[HSE06] LaScNi₂Si₂ (P3̄m1), (112̄0) surface plane, film thickness 6.2 Å: theoretical band gap Eg = 0.00 eV
[r2SCAN+D3(BJ)-ATM] Pt₂Cu (P3m1): D(E) averaged from about 0.4 eV below to about 0.4 eV above EF = 0.762 states/eV per atom
[r²SCAN] BaTi₄O₆ (P4/mmm), Va_{O}⁰ (4-fold site), 33-atom host supercell: D(E) averaged from about 0.4 eV below to about 0.4 eV above EF = 0.516 states/eV per atom
[PBEsol] HfSnS₂Se₂ (C2): D(E) averaged from about 0.4 eV below to about 0.4 eV above EF = 0.164 states/eV per atom
[PBEsol] Mg3Cd3S5Se (Pm), neutral Cd vacancy (next to 3 S and 1 Se), 24-atom cell, from the pure elements (remark: doubtful): energy of formation = 3.94 eV
[r²SCAN] CaPtPdGa2 (I-4m2), neutral Pd vacancy, 25-atom cell, from the pure elements: energy of formation = 1.25 eV
[PBEsol] Ca₂Ir₃ZnGa₄ (P4̄m2), Ga_{Ir}⁰ (4-fold site), 30-atom host supercell: D(E) averaged from about 0.4 eV below to about 0.4 eV above EF = 0.433 states/eV per atom
[HSE06] Mn₂FePtNi₆Pd₂ (P1): D(E) averaged from about 0.4 eV below to about 0.4 eV above EF = 0.243 states/eV per atom, spin polarization near the Fermi level = -9.99 %, maximum atom-resolved spin moment = 4.103 Bohr magnetons
[HSE06] Sr₃Ca₂Sb₃ (P6₃/mcm), Oᵢ⁰, 32-atom supercell, referenced to the pure elements (remark: doubtful: it includes the strain energy of another functional's geometry): energy of formation = -4.94 eV
[r²SCAN] ruthenium(IV) oxide (RuO₂) (P4₂/mnm), (100) surface plane, film thickness 11.2 Å: mean nearest-neighbor separation = 1.921 Å, slab thickness between the outermost nuclei = 10.91 Å, shortest interatomic contact = 1.888 Å
[r2SCAN+rVV10] CsH₆AsC₂Se₂ (C2/c), Va_{As}⁰, 48-atom supercell, referenced to the pure elements: energy of formation = 1.83 eV
[PBEsol+DMFT] Pd9Ni2Te (P4/mmm), Mn substituting for Pd (site 2 of 4), 1 in 18: largest persistent d-electron local moment in the paramagnet = 4.064 Bohr magnetons, highest instantaneous on-site magnetic moment of the d electrons = 4.136 Bohr magnetons